{"compound": "Lu3BiMo2O12", "space_group": "P2/c", "method": "r²SCAN+U", "magnetic moment per atom [μB per atom]": 0.00}